| formula | system | method | remark | result |
|---|---|---|---|---|
| Zn in place of one Ru atom 4.3 Å below the Al-terminated RuAl(100) surface | - | rev-vdW-DF2 | - | signed vertical distance of Zn above the clean slab's top atoms -4.29 Å; Zn off-centering distance 0.01 Å; shortest Zn–Al distance 2.69 Å; shortest Zn–Ru distance 2.92 Å; Bader charge on Zn -0.38 e; maximum relaxation distance of any host atom 0.11 Å |
| Zn substituting for one Si atom at a depth of 4.2 Å in Si-terminated TaSi₂(101̄2) | - | rev-vdW-DF2 | - | signed vertical distance of Zn above the clean slab's top atoms -4.11 Å; Zn off-centering distance 0.07 Å; shortest Zn–Si distance 2.54 Å; shortest Zn–Ta distance 2.67 Å; Bader charge on Zn -0.14 e; maximum relaxation distance of any host atom 0.13 Å |
| Rh(111) slab with a single Zn-for-Rh substitution at 2.2 Å depth | - | rev-vdW-DF2 | - | signed vertical distance of Zn above the clean slab's top atoms -2.18 Å; Zn off-centering distance 0.02 Å; shortest Zn–Rh distance 2.65 Å; Bader charge on Zn 0.50 e; maximum relaxation distance of any host atom 0.02 Å |
| Cu(110) slab with a single Zn-for-Cu substitution at 1.2 Å depth | - | rev-vdW-DF2 | - | signed vertical distance of Zn above the clean slab's top atoms -1.05 Å; Zn off-centering distance 0.11 Å; shortest Zn–Cu distance 2.50 Å; Bader charge on Zn 0.21 e; maximum relaxation distance of any host atom 0.07 Å |
| Zn in place of one Ir atom 0.6 Å below the Si-terminated IrSi(011) surface | axes b < a < c | rev-vdW-DF2 | - | signed vertical distance of Zn above the clean slab's top atoms -0.14 Å; Zn off-centering distance 0.48 Å; shortest Zn–Si distance 2.50 Å; shortest Zn–Ir distance 2.64 Å; Bader charge on Zn 0.35 e; maximum relaxation distance of any host atom 0.35 Å |
| zinc replacing one aluminum atom in the outermost layer of the (111) surface of Al₃Sc terminated by aluminum and scandium | - | rev-vdW-DF2 | - | signed vertical distance of Zn above the clean slab's top atoms -0.20 Å; Zn off-centering distance 0.21 Å; shortest Zn–Al distance 2.82 Å; shortest Zn–Sc distance 2.90 Å; Bader charge on Zn -0.62 e; maximum relaxation distance of any host atom 0.05 Å |
| substitutional Zn at a top-layer Si site of the Si-terminated C54-TiSi₂(111) surface | crystal axes a, b, c in order of increasing length | rev-vdW-DF2 | the clean surface is partly reconstructed | signed vertical distance of Zn above the clean slab's top atoms 0.36 Å; Zn off-centering distance 0.54 Å; shortest Zn–Si distance 2.61 Å; shortest Zn–Ti distance 2.72 Å; Bader charge on Zn -0.12 e; maximum relaxation distance of any host atom 0.18 Å |
| Zn in place of one Ti atom 4.0 Å below the Al-terminated Al3Ti(110) surface | - | rev-vdW-DF2 | - | signed vertical distance of Zn above the clean slab's top atoms -3.72 Å; Zn off-centering distance 0.31 Å; shortest Zn–Al distance 2.72 Å; Bader charge on Zn -0.53 e; maximum relaxation distance of any host atom 0.26 Å |
| Ta(110) slab with a single Zn-for-Ta substitution at 2.2 Å depth | - | rev-vdW-DF2 | - | signed vertical distance of Zn above the clean slab's top atoms -2.36 Å; Zn off-centering distance 0.11 Å; shortest Zn–Ta distance 2.80 Å; Bader charge on Zn -0.46 e; maximum relaxation distance of any host atom 0.07 Å |
| Ir(111) slab with a single Zn-for-Ir substitution at 2.2 Å depth | - | rev-vdW-DF2 | - | signed vertical distance of Zn above the clean slab's top atoms -2.22 Å; Zn off-centering distance 0.04 Å; shortest Zn–Ir distance 2.69 Å; Bader charge on Zn 0.64 e; maximum relaxation distance of any host atom 0.03 Å |
| Zn substituting for one Si atom at a depth of 4.6 Å in Si-terminated NiSi₂(111) | - | rev-vdW-DF2 | - | signed vertical distance of Zn above the clean slab's top atoms -4.60 Å; Zn off-centering distance 0.01 Å; shortest Zn–Ni distance 2.44 Å; shortest Zn–Si distance 2.67 Å; Bader charge on Zn 0.31 e; maximum relaxation distance of any host atom 0.09 Å |
| single Zn-for-Co substitution 4.1 Å under the mixed Al–Co termination of CoAl(110) | - | rev-vdW-DF2 | - | signed vertical distance of Zn above the clean slab's top atoms -4.08 Å; Zn off-centering distance 0.06 Å; shortest Zn–Al distance 2.52 Å; shortest Zn–Co distance 2.79 Å; Bader charge on Zn -0.89 e; maximum relaxation distance of any host atom 0.13 Å |
| one zinc atom incorporated on the silicon sublattice of ScSi at 0.4 Å below the scandium-terminated (010) face | axes c < a < b | rev-vdW-DF2 | - | signed vertical distance of Zn above the clean slab's top atoms -0.28 Å; Zn off-centering distance 0.11 Å; shortest Zn–Si distance 2.51 Å; shortest Zn–Sc distance 2.74 Å; Bader charge on Zn -1.07 e; maximum relaxation distance of any host atom 0.06 Å |
| Zn in place of one Ni atom 4.0 Å below the ferromagnetic Ni(111) surface | - | rev-vdW-DF2 | - | signed vertical distance of Zn above the clean slab's top atoms -3.99 Å; Zn off-centering distance 0.02 Å; shortest Zn–Ni distance 2.48 Å; Bader charge on Zn 0.28 e; change in the slab's magnetic moment -1.7 μB; maximum relaxation distance of any host atom 0.05 Å |